Calculated properties

We ran PET-OMAD-S (machine-learned potential) on RuIrGa2 (space group P4/mmm) and found that its incompressibility is 215 GPa.
When AuP<sub>3</sub>Si<sub>2</sub> (space group Imm2, orthorhombic) is calculated with PBEsol, the incompressibility is 103 GPa.
When AlGa<sub>3</sub>P<sub>3</sub>Sb (space group R3m, rhombohedral) is calculated with GFN1-xTB (tight binding), the incompressibility is 66 GPa.
When GaMgRu (space group Pmmm, orthorhombic) is calculated with MACE-MPA-0 (machine-learned potential), the incompressibility is 98 GPa.